Computed values

FeBaO3 [R3m, rhombohedral], element: Fe | DFT-r2SCAN | span of ⁵⁷Fe chemical isomer shifts among the iron sites 0.78 mm/s | iron-57 quadrupolar splitting (QS) 0.36 mm/s
FeZnY2O6 [P21/c, monoclinic], element: Fe | DFT-r2SCAN | span of ⁵⁷Fe chemical isomer shifts among the iron sites 0.00 mm/s | iron-57 quadrupolar splitting (QS) 0.22 mm/s
FeCo3O4 [I222, orthorhombic], element: Fe | DFT-r2SCAN | span of ⁵⁷Fe chemical isomer shifts among the iron sites 0.00 mm/s | iron-57 quadrupolar splitting (QS) 2.53 mm/s
Mo3Fe2O12 [Pm, monoclinic], element: Fe | DFT-r2SCAN | span of ⁵⁷Fe chemical isomer shifts among the iron sites 0.07 mm/s | iron-57 quadrupolar splitting (QS) 0.97 mm/s
Fe3Ca2O8 [C2, monoclinic], element: Fe | DFT-r2SCAN | span of ⁵⁷Fe chemical isomer shifts among the iron sites 0.63 mm/s | iron-57 quadrupolar splitting (QS) 0.73 mm/s